Compound & Space group & System & Functional & Remark & Result & lab value \\
\hline
Pt2Cu3 & R-3m & (10-11) surface, 9.2 Å film & DFT (PBE) & - & work function 4.92 eV & - \\
tin dioxide & - & (001) film, thickness ~8 Å, Ge replacing the outermost Sn atoms & PBE+D3(BJ) & - & calculated band gap E$_g$ 0.51 eV & - \\
monoclinic ordered Sb$_2$Se$_{1.5}$Te$_{1.5}$ & Pm, monoclinic & - & PBE+D3(BJ) & doubtful: the gap is so narrow that the bands may be inverted & CBM effective mass 0.30 m0 & - \\
monoclinic ordered NiGe$_{0.5}$Si$_{0.5}$ (010) surface & P2$_1$/m, monoclinic & 10.1 Å thick film & DFT-LDA & - & work function 4.74 eV & - \\
tetragonal SnPbTe$_2$ (110) surface & P4/mmm, tetragonal & 6.4 Å thick film & HSE06 hybrid DFT & - & VBM depth below vacuum 4.48 eV & - \\
trigonal ordered CdS$_{0.5}$Te$_{0.5}$ (11$\bar{2}$0) surface & P3m1, trigonal & 6.5 Å thick film & PBE+D3(BJ) & - & VBM depth below vacuum 5.55 eV & - \\
NiAs-type vanadium phosphide & - & - & DFT (PBE) & doubtful: it includes the strain energy of another functional's geometry & formation energy from the elements -0.82 eV per atom & formation enthalpy = -255.2 kJ/mol, or -1.322 eV/atom (298 K) \\
GeSi5 & P2/m & - & MACE-MPA-0 (machine-learned potential) & - & formation energy from the elements 0.00 eV per atom & - \\
MoN & P63/mmc & O substituting for N, 6.25% O & vdW-DF-cx & - & N(E) within ~0.4 eV of E$_F$ 0.462 states/eV per atom & - \\
spinel cadmium indate & - & neutral V$_{\mathrm{Cd}}$ center, 28-atom simulation cell & DFT (PBEsol) & - & M$_{tot}$ per cell 1.999 μ_B; largest on-site spin moment 0.376 μ_B & - \\
orthorhombic AlFeF$_5$ (100) surface & Immm, orthorhombic & 5.4 Å thick film & DFT (PBE) & - & specific surface energy 0.65 J m-2 & - \\
trigonal Al$_2$NP & P3m1, trigonal & - & MACE-MPA-0 (machine-learned potential) & - & cell volume per atom 15.2 Å³/atom & - \\
CoPtNi & P4/nmm & Pd substituting for Pt, 25% Pd & DFT (PBEsol) & - & spin polarization near the Fermi level -57.47 % & - \\
monoclinic ReMoTa$_2$S$_8$ & Cm, monoclinic & - & vdW-DF & doubtful & N(E) within ~0.4 eV of E$_F$ 0.245 states/eV per atom & - \\
orthorhombic Fe$_2$MoB$_4$ (001) surface & Immm, orthorhombic & 18.8 Å thick film & r2SCAN meta-GGA & - & net magnetization 0.37 μB/atom & - \\
ScBaGeSi & - & (010) film, ca. 8 Å thick, in the ordered crystal's own setting, outermost Ge sites occupied by Pb & DFT (PBE) & - & avg. NN distance r$_{NN}$ 2.791 Å; out-of-plane distance between the outermost atoms 7.229 Å; nearest-neighbour distance from a substitution site to the rest of the slab 2.732 Å & - \\